HSE06 gives WMoTe4 [Cmm2] (remark: doubtful: it includes the strain energy of another functional's geometry) an E_f of -0.22 eV atom⁻¹.

AM05 gives AgZnNbO4 [C2, monoclinic] (ordered, space group C2) (remark: doubtful: it includes the strain energy of another functional's geometry) an E_f of -1.68 eV atom⁻¹.